Computed values

CoFe(100) surface [C2/m], 8.5 Å film
functional: DFT-PBE
density of electronic states g(E) within roughly 0.2 eV on either side of the Fermi level: 0.901 states/eV per atom
near-EF spin polarization: -67.24 %
highest spin magnetic moment among all atomic sites: 2.911 Bohr magnetons

IrPtSi2 [Pmc21], neutral missing iridium atom, 32-atom cell, from the pure elements
functional: vdW-DF-C09
remark: doubtful: it includes the strain energy of another functional's geometry
defect formation enthalpy ΔHf: 2.41 eV

Co2NiSi6 [C2/m]
functional: DFT-PBEsol
density of electronic states g(E) within roughly 0.4 eV on either side of the Fermi level: 0.248 states/eV per atom

Li2AlGaO4 [C2221]
functional: DFT-PBEsol
V/N: 11.0 Å^3/atom

Mo2S3Se, two-dimensional crystal
functional: DFT-PBEsol
calculated widest band gap in the vicinity of the Fermi level: 1.728 eV
calculated occupied-unoccupied gap: 1.728 eV

defect chalcopyrite CdIn2Se4 [I-4]
functional: DFT-PBEsol
V/N: 28.2 Å^3/atom

antifluorite magnesium germanide(111) surface, 11.0 Å film
functional: HSE06@PBE
electron affinity (EA): 2.56 eV

diamond cubic Si [Fd-3m], (001) surface, 9.5 Å film, hydrogen-capped
functional: DFT-HSE06
calculated min. direct gap: 1.983 eV
lab value: bulk Si (Fd-3m): smallest direct gap = 3.4 eV (298 K, at Γ)

Ti2NbN3 [I4/mmm], (001) surface, 12.8 Å film
functional: DFT-PBEsol
calculated bandgap: 0.00 eV

Ge2N2O(010) surface [Cmc21], 11.7 Å film
functional: DFT-PBE
mean distance to the closest neighbouring atom: 1.791 Å
separation of the film's two opposite outermost atomic planes: 10.36 Å
min. internuclear distance: 1.734 Å

Cd4HgS5(100) surface [I-4m2], 4.2 Å film
functional: LAK
VBM depth below vacuum: 6.18 eV

Ti2PBr(11-20) surface [P-6m2], 6.7 Å film
functional: DFT-PBE
calculated bandgap: 0.00 eV

Mo2Cr(110) surface [I4/mmm], 10.9 Å film
functional: DFT-PBE
remark: doubtful
E_surf: 2.77 J/m²

Ga4Se3S [R3m]
functional: PBE+D3(BJ)
a: 3.738 Å
length of lattice vector c: 47.18 Å

VTiO4(100) surface [Cmmm], 6.5 Å film
functional: DFT-PBE
highest spin magnetic moment among all atomic sites: 0.974 Bohr magnetons

MgCdTe2 [P3m1], neutral magnesium-on-cadmium antisite defect, 36-atom cell, from the pure elements
functional: MACE-MPA-0 (machine-learned potential)
defect formation enthalpy ΔHf: -0.81 eV